According to r2SCAN, Cr2NiB2 (Immm, no. 71) has a formation energy of -0.34 eV/atom.

According to r2SCAN, NiV2Se4 (C2/m, no. 12) has a formation energy of -0.80 eV/atom.

According to r2SCAN+U, RbNbO3 (P4mm, no. 99) has a formation energy of -2.80 eV/atom.

According to PBE, CaCd2 (Fd-3m, no. 227) has a formation energy of -0.33 eV/atom.